{"formula": "Zr4ScTe8", "sg": "R-3m", "xc": "r2SCAN+rVV10", "net spin moment [μB/atom]": 0.00}
{"formula": "WMgSr2O6", "sg": "C2/m", "xc": "DFT (r2SCAN)", "net spin moment [μB/atom]": 0.00}
{"formula": "Pt2SeS", "sg": "P-4m2", "xc": "r2SCAN+rVV10", "net spin moment [μB/atom]": 0.00}
{"formula": "AuNb2Se6", "sg": "C2/m", "xc": "r2SCAN+rVV10", "net spin moment [μB/atom]": 0.00}
{"formula": "Nb2CaO6", "sg": "Pm-3", "xc": "r2SCAN+rVV10", "net spin moment [μB/atom]": 0.00}
{"formula": "Y3S4", "sg": "P63/m", "xc": "DFT (r2SCAN)", "net spin moment [μB/atom]": 0.00}
{"formula": "Ga2Zr6C", "sg": "P21/c", "xc": "DFT (r2SCAN)", "remark": "the magnetic order is undecided", "net spin moment [μB/atom]": 0.12}
{"formula": "CuGeAsS", "sg": "Pca21", "xc": "r2SCAN+rVV10", "net spin moment [μB/atom]": 0.00}
{"formula": "Ba2TeF2", "sg": "I4/mmm", "xc": "r2SCAN+rVV10", "net spin moment [μB/atom]": 0.00}
{"formula": "UPt2Si", "sg": "Pnma", "xc": "DFT (r2SCAN)", "net spin moment [μB/atom]": 0.00}
{"formula": "CuGd2", "sg": "I4/mmm", "xc": "DFT (r2SCAN)", "net spin moment [μB/atom]": 5.30}
{"formula": "Ta4Sr2Ba3O15", "sg": "P-3m1", "xc": "DFT (r2SCAN)", "net spin moment [μB/atom]": 0.00}
{"formula": "In9Ni4Nd11", "sg": "Cmmm", "xc": "DFT (r2SCAN)", "remark": "4f moments left out", "net spin moment [μB/atom]": 0.00}
{"formula": "CaAuSn", "sg": "Imm2", "xc": "DFT (r2SCAN)", "net spin moment [μB/atom]": 0.00}
{"formula": "TiCa6O8", "sg": "Fm-3m", "xc": "hybrid DFT (HSE06)", "net spin moment [μB/atom]": 0.00}
{"formula": "CaGeF6", "sg": "Fm-3m", "xc": "r2SCAN+rVV10", "net spin moment [μB/atom]": 0.00}
{"formula": "NaTb3Se4", "sg": "Pm-3m", "xc": "r2SCAN+rVV10", "remark": "4f moments left out", "net spin moment [μB/atom]": 0.00}
{"formula": "La5Ge3N", "sg": "Pnma", "xc": "r2SCAN+rVV10", "net spin moment [μB/atom]": 0.00}
{"formula": "Sc23Ba24SbO60", "sg": "Pm", "xc": "DFT (r2SCAN)", "net spin moment [μB/atom]": 0.00}
{"formula": "V12NiSr3O32", "sg": "Cm", "xc": "r2SCAN+U", "remark": "the magnetic order is undecided", "net spin moment [μB/atom]": 0.04}
{"formula": "TiFe3Bi3BaO12", "sg": "R3", "xc": "DFT (r2SCAN)", "net spin moment [μB/atom]": 0.00}
{"formula": "Ru5Si3", "sg": "Pbam", "xc": "DFT-PBEsol", "net spin moment [μB/atom]": 0.00}
{"formula": "AlLaCaO4", "sg": "C2/m", "xc": "hybrid DFT (HSE06)", "net spin moment [μB/atom]": 0.00}
{"formula": "Tc3K2S6", "sg": "C2/c", "xc": "r2SCAN+rVV10", "net spin moment [μB/atom]": 0.00}